HSE06 run on As4Cd5P2Rb2Zn3 (space group Fmm2) finished: calculated VBM–CBM gap = 0.91 eV
WC run on BiSc2Te3Y2 (space group Cmmm) finished: calculated VBM–CBM gap = 0.00 eV